tetragonal Ba<sub>2</sub>SnPbO<sub>6</sub> in P4/mmm, periodic 1/1 multilayer by r2SCAN meta-GGA => energy of formation -2.17 eV per atom
InSH in Pm by HSE06+D3 => mean distance from S to its 3 nearest neighbours 2.515 Å
trigonal Nb<sub>2</sub>Ta<sub>2</sub>AlGa in P-3m1, periodic 2/2 multilayer by r2SCAN meta-GGA => density 10.52 g/cm³, mean distance to the nearest neighbour 2.696 Å, lattice constant a 4.644 Å, lattice constant c 10.89 Å, mean distance from Al to its 11 nearest neighbours 2.868 Å, mean distance from Ga to its 11 nearest neighbours 2.865 Å
Ge2HfZrO6 in Pm, 1 + 1 superlattice by DFT (PBEsol) (remark: doubtful) => mean electron mass 0.75 electron masses
tetragonal SrCaMg<sub>4</sub>In<sub>2</sub>O<sub>2</sub> in P4/mmm, periodic 1/1 multilayer by r2SCAN meta-GGA => energy of formation -1.15 eV per atom
NbSe2H in R3m by HSE06+D3(BJ) => volume 15.6 Å³ per atom
IrCo2Ni2 in P4/n, 2 + 2 superlattice by SevenNet-l3i5 (machine-learned potential) => bulk modulus 257 GPa
orthorhombic Hf<sub>2</sub>IrPdSi<sub>2</sub> in Pmc2<sub>1</sub>, periodic 1/1 multilayer by vdW-DF3-opt2 (remark: doubtful: it includes the strain energy of another functional's geometry) => energy of formation -0.99 eV per atom